Computed values

LAK ΔSCF on r²SCAN geometries predicts that an In atom (neighbours O at 2.12, 2.15, 2.19, 2.20, 2.22 and 2.26 Å; nearest metal Zn at 2.89 Å) in non-crystalline In-Zn oxide of metal composition In:Zn = 5:1 (defect-free quenched configuration #7) (remark: not checked against measurements; a learned potential made the glass) has an In 3d binding energy relative to the average for indium in the defect-free film of -0.31 eV.